At the r2SCAN+rVV10 level, Sc₂CF₂ (No. 166) (evaluated at temperature T = 300 K) shows a median group velocity of heat-carrying phonons along the direction of highest thermal conductivity of 3.9 km s⁻¹ and a median phonon lifetime (heat-carrying modes, κ_max direction) of 7.5 ps. At the r²SCAN level, NiNbGe (No. 62) shows a root-mean-square displacement of Nb along one axis at 0 K of 0.035 Å, a root-mean-square displacement of Ni along one axis at 0 K of 0.042 Å and a root-mean-square displacement of Ge along one axis at 0 K of 0.037 Å. At the r²SCAN level, AlAg₂BSe₄ (No. 82) (remark: without LO-TO splitting) shows a highest optical phonon frequency at Γ of 537 cm-1. According to r2SCAN+rVV10, SnGe7Te8 (R3m) has an average self-force constant of Sn of 69 N/m, an average self-force constant of Ge of 61 N/m and an average self-force constant of Te of 77 N/m. According to r2SCAN+SOC, conduction electrons in MgCa₂Li₄Si₂N₆ (No. 12) has a S (600 K, doping 1e+18 cm⁻³) of -624 μV K⁻¹, a S (600 K, doping 1e+19 cm⁻³) of -427 μV K⁻¹, a S (600 K, doping 1e+20 cm⁻³) of -242 μV K⁻¹ and a S (600 K, doping 1e+21 cm⁻³) of -119 μV K⁻¹. At the r2SCAN+U level, NiSeO3 (Pnma) (at 600 K) shows a force from third-order IFCs as % of that from second-order IFCs at classical thermal displacements of 20, a % of heat-carrying phonon scattering from 4ph processes of 8 and a percentage of lattice thermal conductivity from wave-like tunnelling of 15. According to r²SCAN, ordered Ba₀.₅Sr₀.₅CuSeF (No. 99) has an average self-force constant of Ba of 105 N/m, an average self-force constant of Sr of 94 N/m, an average self-force constant of Cu of 31 N/m, an average self-force constant of Se of 95 N/m and an average self-force constant of F of 70 N/m. According to HSE06+SOC, Cd₂SrSb₂ (No. 164) has an intrinsic carrier concentration at 300 K of 1.7e+15 cm^-3, an intrinsic carrier concentration at 600 K of 3e+17 cm^-3 and an intrinsic carrier concentration at 900 K of 2.3e+18 cm^-3.